[r2SCAN] hexagonal La2O2S (10-11) surface, d_slab = 12.4 Å: electron affinity χ = 1.74 eV
[HSE06@PBE] trigonal ordered In0.5Al0.5N [P3m1, No. 156]: calculated E_gap = 1.94 eV; vs measured: In0.5Al0.5N (alloy, wurtzite, P63mc): optical gap 2.56 eV (film, sputtered on sapphire, degenerate n-type 10^20-10^21 cm-3, Burstein-Moss shifted)
[PBEsol] orthorhombic BaPtSb3 (barium platinum antimonide) [Fmm2, No. 42]: density of states within about 0.4 eV of the Fermi energy = 0.492 states/eV per atom
[PBE] CoFe intermetallic, film with its surfaces parallel to the (010) planes, approximately 10 Å thick, {110} in cubic notation: density of states within about 0.2 eV of the Fermi energy = 0.837 states/eV per atom, spin polarization near the Fermi level = -59.98 %, highest spin moment of any atom = 2.857 μB
[MS2] NaSbTe2 [R-3m], (11-20) surface, 10.9 Å film: electron affinity χ = 3.97 eV
[PW91+SOC] monoclinic ordered Zr0.5Ti0.5Si (010) surface [P2_1/m, No. 11], d_slab = 7.4 Å: density of states within about 0.2 eV of the Fermi energy = 0.608 states/eV per atom
[optB88-vdW] hexagonal MoNbS4 (molybdenum niobium sulfide) [P-6m2, No. 187], neutral sulfur vacancy (V_S) (next to 3 Nb), 24-atom supercell: density of states within about 0.4 eV of the Fermi energy = 0.280 states/eV per atom
[r2SCAN] D022 Al3V (100) surface, d_slab = 3.7 Å: magnetic moment = 0.46 μB/atom